DFT results

r²SCAN on HSE06 geometries gives calcium incorporated on the aluminum sublattice complexed with gallium incorporated on the aluminum sublattice (CaAl–GaAl) in α-Al2O3 (charge 0, spin 1/2, about C1 symmetry, nucleus: Al with 6 O at 1.84 to 1.95 Å, 1.95 Å from the atom with the most spin) (remark: the isotropic part lacks core polarization) a ²⁷Al Fermi contact coupling A_iso of -11.4 MHz and a ²⁷Al anisotropic hyperfine constant b (A∥ = a + 2b) of 1.83 MHz.

PBEsol on HSE06 geometries predicts that mercury incorporated on the aluminum sublattice (HgAl) in wurtzite AlN [#186] (charge +1, spin 1, about Cs symmetry, nucleus: Al with 4 N at 1.88 to 1.90 Å, 1.9 Å from the atom with the most spin, mean of 2 alike) (remark: the isotropic part lacks core polarization) has a ²⁷Al Fermi contact coupling A_iso of -6.96 MHz and a ²⁷Al anisotropic hyperfine constant b (A∥ = a + 2b) of 0.31 MHz.